Calculated properties

Calculations on the band of the O-H stretch of OH bonded to Ge (3 modes per cell) at the reacting site before the step O-H* + MoO2Cl2 → O-MoO2Cl* + HCl on Ge(100)-2×1 saturated with one OH and one H per dimer (OH groups aligned on one side of the row) (slab model with a cell area of 1.3 nm²) with r2SCAN+rVV10 (remark: not checked against measurements) yield a per-cell infrared absorption intensity for light polarized normal to the surface of 50 km/mol. With rev-vdW-DF2 with HSE06 band edges, we obtain for the point defect Ca$_{\mathrm{Hf}}$ in ordered Hf$_{0.5}$Zr$_{0.5}$O$_{2}$ in P$\bar{1}$, #2 (ordered alloy, chemical potentials referenced to the elemental phases) (remark: not checked against measurements) a formation energy with the Fermi level at midgap of 3.25 eV and an equilibrium charge state for a mid-gap Fermi level of -2 e. With transition-state theory on r2SCAN+rVV10, we obtain for a single Sn adatom at a close-packed step of Mo(110) (remark: this method missed its lab check on barriers; the slab's magnetism may be an artefact) an interlayer mass-transport rate per path, hopping mechanism, downward, at 25 °C of 0.0046 s⁻¹, an interlayer mass-transport rate per path, hopping mechanism, downward, at 100 °C of 4.0 s⁻¹, an interlayer mass-transport rate per path, hopping mechanism, downward, at 250 °C of 9000 s⁻¹ and an interlayer mass-transport rate per path, hopping mechanism, downward, at 400 °C of 640000 s⁻¹. Calculations on the reaction OH* + aniline → NHPh* + H2O (surface group's replacement) on amorphous InGaZnO$_{4}$ with a surface OH density of 6.9 nm⁻² (computational cell spanning 1.16 nm^2) with r2SCAN+rVV10 (remark: one patch of a glass that a learned potential made) yield a ZPE(TS) − ZPE(adsorbed reactants) of -0.04 eV, a zero-point energy correction to the transition-state energy relative to the separated reactants of 0.05 eV and a ΔZPE_ads (pre-reaction state) of 0.08 eV. With r2SCAN on r2SCAN+rVV10 geometries, we obtain for reacted NH3 (turned into NH4 (with H from the slab, with no bond to the surface)) on hydroxylated α-Al$_{2}$O$_{3}$(0001) (5.1 terminal OH/nm², 5.1 bridging OH/nm²) (surface coverage 0.73 nm⁻²) (remark: other products may be lower) an adsorption-induced vacuum level shift ΔE$_{vac}$ (relative to the surface without adsorbate) of -0.84 eV. Calculations on Ge$_{\mathrm{Al}}$–Mg$_{\mathrm{Al}}$ in w-AlN (energetically preferred configuration in each charge state) with r2SCAN meta-GGA (remark: not checked against measurements) yield a lowest principal elastic dipole moment at charge 0 (positive sign: defect expands the lattice) of 6.2 eV, a middle principal value of the elastic dipole tensor P$_{ij}$ at q = 0 (positive = expands the crystal) of 6.7 eV and a largest principal value of the elastic dipole tensor in charge state 0 (positive for lattice expansion) of 7.4 eV. With G0W0@ωB97X-D3(BJ)//ωB97X-D3(BJ), we obtain for gaseous IrCp(CO)2 (name: dicarbonyl(cyclopentadienyl)iridium) (remark: not checked against measurements) a binding energy of occupied level 1, counted from the highest, with levels of like energy grouped of 7.6 eV, a binding energy of occupied level 2, counted from the highest, with levels of like energy grouped of 8.4 eV, a binding energy of occupied level 3, counted from the highest, with levels of like energy grouped of 9.4 eV, a binding energy of occupied level 4, counted from the highest, with levels of like energy grouped of 10.2 eV, a binding energy of occupied level 5, counted from the highest, with levels of like energy grouped of 10.2 eV and a binding energy of occupied level 6, counted from the highest, with levels of like energy grouped of 10.9 eV. With r2SCAN meta-GGA, we obtain for an O atom (bonded to 3 Ga; 2.81 Å from the defect) at an O vacancy holding one H (charge -1; as H on metal; the missing O was bonded to 3 Ga; nearest metals Ga at 1.9 Å, Ga at 1.9 Å, Ga at 2.0 Å, Ga at 2.6 Å and Ga at 3.2 Å) in amorphous Ga$_{2}$O$_{3}$ (a-Ga$_{2}$O$_{3}$) (remark: such values missed their lab check; a learned potential made the glass; metals trap two of the electrons) a ¹⁷O QCC (C_Q) of 5.18 MHz and an EFG tensor asymmetry of 0.45. Calculations on the dissociation of adsorbed SiBr$_{3}$N(CH$_{3}$)$_{2}$ into adsorbed SiBr$_{2}$N(CH$_{3}$)$_{2}$ and Br on Mo/Si-terminated tetragonal MoSi$_{2}$(110) with harmonic transition-state theory on rev-vdW-DF2 (remark: this method missed its lab check on barriers; an adsorbate has partly split; further bonds break past the saddle) yield a base-10 logarithm of the forward reaction rate constant in s⁻¹ at 200 °C of 9.3, a base-10 logarithm of the forward reaction rate constant in s⁻¹ at 300 °C of 9.6 and a base-10 logarithm of the forward reaction rate constant in s⁻¹ at 400 °C of 9.8. With DFT (PBEsol), we obtain for P21/c Hf$_{0.5}$Zr$_{0.5}$O$_{2}$ co-doped with 6.25% Y on the cation sublattice and 3.12% H on the anion sublattice (relaxed lattice parameters and positions (zero stress), one Hf$_{15}$Zr$_{15}$Y$_{2}$O$_{62}$H$_{2}$ SQS, no configurational averaging) (remark: not checked against measurements) a ΔE vs. Pca2_1 of -48.1 meV per formula unit. Calculations on the gas-phase abstraction Rh(MeCp)(chd) + Br → Rh(cyclo[CH2CHCHCHCHCH])(MeCp) + HBr (chd: 1,3-cyclohexadiene) with ωB97M-V//ωB97X-D3(BJ) (remark: this method missed its lab check on activation energies) yield a ΔH‡(298 K) relative to separated reactants on the doublet surface of -9.2 kJ/mol. Calculations on 4L GaSe (AbbA/BaaB/AbbA/BaaB) (stacking sequence read from the bottom up, capital letters denote anions) with DFT-LDA (remark: not checked against measurements) yield a lattice constant (fixed at the monolayer value) of 3.706 Å, an out-of-plane potential difference (top minus bottom, in vacuum) of 0.0 mV and a 2D polarization P$_{z}$ (+z upward, normal to the layers) of 0.000 pC/m. Calculations on the etch step (*Si)(*SiH)2SiH + H2O(g) + NH3(g) → (*Si)(*SiH)2Si(OH) + H2(g) + NH3(g) (H2O replacing H, with NH3 as the proton's relay) on Si(110) with a monolayer of H (one on each outermost Si atom) (lateral cell size: 1.25 nm²) with transition-state theory on r2SCAN+rVV10 (remark: this method missed its lab check on barriers) yield a common logarithm of the rate coefficient in s⁻¹ for crossing the barrier from the adsorbed state at 25 °C of -5.7, a common logarithm of the rate coefficient in s⁻¹ for crossing the barrier from the adsorbed state at 250 °C of 0.9 and a common logarithm of the rate coefficient in s⁻¹ for crossing the barrier from the adsorbed state at 600 °C of 4.3. With rev-vdW-DF2, we obtain for the reaction Ru(acac)2(CO)$_{2}$* → Ru(acac)2(CO)* + CO* on Ru(10$\bar{1}$5) predosed with 5.9 O per nm² (1.69 nm² cell, acac: acetylacetonate) (remark: the layer rearranges into a higher form than its reference, and a lower one may exist; the search may have missed a lower arrangement of the layer) a breaking Ru-C bond distance at the TS of 3.05 Å, a magnitude of the imaginary vibrational wavenumber at the saddle point, slab kept rigid of 43 1/cm, a Bader charge on the adsorbate in the transition state (net) of -0.53 e and a change in forward activation energy on including zero-point energy of -0.01 eV. With RPBE, we obtain for a 4-atom Fe cluster on TiN(111), with a full layer of O in the places of the next N (lowest form found, unreacted with the surface) (remark: the same calculation in r2SCAN+rVV10 missed its lab check; an idealized termination) an average adatom–adatom binding energy per atom of the cluster, isolated-adatom reference (positive = attractive) of 0.22 eV, an E$_{f}$/atom, referenced to the bulk metal of 1.75 eV, an E$_{bind}$ per atom, free-atom reference (positive = stable) of 2.52 eV and a fragmentation energy, N → 2 + 2 atoms, both fragments adsorbed of 1.53 eV. Calculations on an O atom (neighbours In at 2.13 Å (which has 5 O), In at 2.14 Å (5 O), In at 2.14 Å (5 O), In at 2.38 Å (6 O)) in amorphous oxide of In and Zn in the atomic ratio 2:1 (quenched sample #7, defects: none, rearranged to lower energy, broadening: 1 eV, energy calibration: measured ZnO peak) with r2SCAN with a full core hole (remark: such values missed their lab check; a learned potential made the glass) yield an O K-edge absorption threshold (taken at a cross-section of 0.25 Mb) of 531.69 eV, a centre of gravity of the oxygen K-edge X-ray absorption spectrum over 528–548 eV of 538.24 eV, an O K-edge XANES peak energy (peak 1 of 4) of 533.4 eV, an O K-edge absorption peak energy (2nd of 4 peaks) of 535.7 eV, an energy of the 3rd of 4 peaks in the O K-edge XAS spectrum of 537.7 eV and a 4th peak energy in O K-XANES (of 4 peaks) of 545.3 eV. Calculations on Mo substituting for Al at the Σ5 (310)[001] symmetric tilt grain boundary in CsCl-type IrAl (one solute atom per 0.85 nm²) with RPBE (remark: not checked against measurements) yield an effect of solute on work of separation, per solute atom, Rice-Wang (positive = cohesion-enhancing, negative = embrittling), ground-state solute site on either fracture surface of 0.46 eV. With ωB97M-V/C-PCM//B3LYP-D4, we obtain for the reaction of Si(OH)$_{3}$-H with aqueous H$_{3}$O⁺ that breaks the Si-H bond by acid hydrolysis (microsolvated by 3 extra waters, 1 mol/L etchant, associative route) (remark: this method missed its lab check; the change with temperature is unreliable; probably too high, as the hydronium must stay beside the bond) a base-10 logarithm of the per-bond Eyring rate in s⁻¹ at 80 °C and an etchant concentration of 1 mol L⁻¹ of -7.0 and a base-10 logarithm of the per-bond Eyring rate in s⁻¹ at 160 °C and an etchant concentration of 1 mol L⁻¹ of -5.1. Calculations on gaseous Ru(C6H6)(chd) (name: (benzene)(1,3-cyclohexadiene)ruthenium) with binary-encounter-Bethe (BEB) theory on G0W0 levels//ωB97X-D3(BJ) (remark: not checked against measurements) yield a total cross section for ionization by electron impact at 8 eV of 0.535 Å², a total cross section for ionization by electron impact at 10 eV of 2.42 Å², a total cross section for ionization by electron impact at 12 eV of 4.81 Å², a total cross section for ionization by electron impact at 15 eV of 9.50 Å², a total cross section for ionization by electron impact at 20 eV of 17.7 Å² and a total cross section for ionization by electron impact at 30 eV of 29.1 Å². Calculations on the point defect C$_{\mathrm{O}}$ in HfO$_{2}$ in Pca2$_{1}$, #29 (oxygen site having 4 hafnium neighbours, mean distance 2.18 Å, excess of spin-up over spin-down worth 0 μB at charge +2 and 1 μB at charge +1, charge +1 relaxed to a metastable form) with HISS (remark: it has rearranged away from the named sites; this method missed its lab check) yield a (2+/+) double donor level above the valence band of 5.20 eV and a (2+/+) double donor level below the conduction band of 1.77 eV. With PBEsol on r2SCAN geometries, we obtain for an additional indium atom in the amorphous W$_{50}$Si$_{20}$N$_{30}$ matrix (optimized from starting points in the largest free-volume pockets, avg. over sites) (remark: not checked against measurements; a learned potential made the glass; an estimate, as the glass settled further at some sites; the glass settled further at some sites) a solution energy relative to bulk In of 0.98 eV. With rev-vdW-DF2, we obtain for C substituting for one Ti atom in the first layer of the Ti(0001) surface (optimized geometry has C off its nominal site) (remark: this method missed its lab check on pure metals; magnetic, but relaxed without spin; reference state: metastable, as a structure with a displaced host atom lies over 1 eV lower) a segregation energy relative to the equivalent site 4.5 Å below the surface (negative if this site is favored) of -1.45 eV. Calculations on the gas-phase oxidative addition Ru(Me-amd)2(CO) + HI → RuH(Me-amd)2I(CO) (Me-amd: N,N'-dimethylacetamidinate) with ωB97M-V//ωB97X-D3(BJ) (remark: this method missed its lab check on transition metals' reaction enthalpies; the path may end in a higher isomer of the product) yield a ΔH$_{rxn}$ at 298 K of -86.9 kJ/mol, a free enthalpy of reaction Δ$_{r}$G at 100 °C and 1 bar of -23.3 kJ/mol, a free enthalpy of reaction Δ$_{r}$G at 200 °C and 1 bar of -7.0 kJ/mol, a free enthalpy of reaction Δ$_{r}$G at 300 °C and 1 bar of 9.1 kJ/mol and a free enthalpy of reaction Δ$_{r}$G at 400 °C and 1 bar of 25.0 kJ/mol. With optB86b-vdW, we obtain for SnSSe on SnS$_{2}$ with the Se plane at the interface (Se-Sn-S upward), AbC BcA stacking (anion positions in capital letters, lowest plane first, strained to remove the lattice mismatch) (remark: not checked against measurements) a calculated VBM–CBM gap of 0.5 eV.